Computed values

Task: estimate the DFT (PBEsol) result for CrPt<sub>2</sub> in Cm, monoclinic (remark: doubtful).
Answer: density of states within about 0.2 eV of the Fermi level 1.149 states/eV per atom, spin polarisation near the Fermi level 0.92 % and largest spin moment on one atom 2.336 μB

Task: estimate the r2SCAN meta-GGA result for B<sub>3</sub>La<sub>2</sub>V<sub>2</sub> in C2/m, monoclinic.
Answer: density of states within about 0.2 eV of the Fermi level 0.504 states/eV per atom

Q: What does DFT-LDA give for In<sub>4</sub>NP<sub>2</sub>Sb in P3m1, trigonal?
A: The density of states within about 0.2 eV of the Fermi level is 0.137 states/eV per atom.

Q: What does DFT (PBEsol) give for Co<sub>2</sub>Mg<sub>3</sub>Y<sub>4</sub> in P2/m, monoclinic (-1.5% uniaxial strain along [100])?
A: The density of states within about 0.2 eV of the Fermi level is 0.914 states/eV per atom, the energy relative to the unstrained cell is 0.538 meV/atom and the uniaxial stress, positive in tension is -0.490 GPa.

Task: estimate the r2SCAN-L result for HfVMo2N4 in P3m1 (+0.5% biaxial strain in the (0001) plane) (remark: doubtful: the average over energy may be far from the value at the Fermi level itself, and can even change the other way).
Answer: density of states within about 0.2 eV of the Fermi level 0.470 states/eV per atom

Q: What does DFT-LDA give for BaCo<sub>2</sub>Si in P6<sub>3</sub>/mmc, hexagonal?
A: The density of states within about 0.2 eV of the Fermi level is 1.259 states/eV per atom, the spin polarisation near the Fermi level is -47.12 % and the largest spin moment on one atom is 0.602 μB.

Q: What does DFT (PBEsol) give for C15 Fe<sub>2</sub>Zr?
A: The density of states within about 0.2 eV of the Fermi level is 0.901 states/eV per atom, the spin polarisation near the Fermi level is -19.12 % and the largest spin moment on one atom is 1.709 μB.
In experiments on it, the ordered moment is 1.56 μB (MgCu2 type, for Fe).

Q: What does r2SCAN+D3(BJ) give for AsAuCa in P-6m2, hexagonal?
A: The density of states within about 0.2 eV of the Fermi level is 0.232 states/eV per atom and the mean Fermi velocity is 4.460 10⁵ m/s.

Task: estimate the LAK result for body-centered cubic Nb (-1% uniaxial strain along [001]).
Answer: density of states within about 0.2 eV of the Fermi level 1.518 states/eV per atom, mean Fermi velocity 5.517 10⁵ m/s, energy relative to the unstrained cell 1.027 meV/atom and uniaxial stress, positive in tension -1.486 GPa

Q: What does r2SCAN meta-GGA give for SrCaCo4O4 in I422?
A: The density of states within about 0.2 eV of the Fermi level is 0.522 states/eV per atom, the spin polarisation near the Fermi level is -92.63 % and the largest spin moment on one atom is 1.859 μB.

Q: What does r2SCAN-L give for PdPbI6 in R-3m (+1.5% biaxial strain in the (0001) plane) (remark: doubtful: the average over energy may be far from the value at the Fermi level itself, and can even change the other way)?
A: The density of states within about 0.2 eV of the Fermi level is 0.508 states/eV per atom.

Q: What does DFT (PBEsol) give for CaCd<sub>2</sub>O<sub>4</sub>Sr in I4/mmm, tetragonal (on the lattice of SrCaCu2O4)?
A: The density of states within about 0.2 eV of the Fermi level is 0.131 states/eV per atom.

Q: What does DFT (PBEsol) give for Co<sub>2</sub>Cu<sub>3</sub>Mo<sub>3</sub> in R32, rhombohedral (on the lattice of Mo3Ir2Cu3)?
A: The density of states within about 0.2 eV of the Fermi level is 0.977 states/eV per atom, the spin polarisation near the Fermi level is -2.89 % and the largest spin moment on one atom is 0.361 μB.

Task: estimate the PBEsol+SOC result for BaMg2LaCo in P4/mmm.
Answer: density of states within about 0.2 eV of the Fermi level 0.761 states/eV per atom

Q: What does r2SCAN meta-GGA give for Au<sub>2</sub>CuNi<sub>3</sub>Sn<sub>2</sub> in Pm, monoclinic (+1.2% uniaxial strain along [100])?
A: The density of states within about 0.2 eV of the Fermi level is 0.529 states/eV per atom, the energy relative to the unstrained cell is 0.560 meV/atom and the uniaxial stress, positive in tension is 0.922 GPa.

Q: What does vdW-DF-cx give for GeIr<sub>8</sub> in I4/mmm, tetragonal (+3% biaxial strain in the (110) plane)?
A: The density of states within about 0.2 eV of the Fermi level is 1.135 states/eV per atom.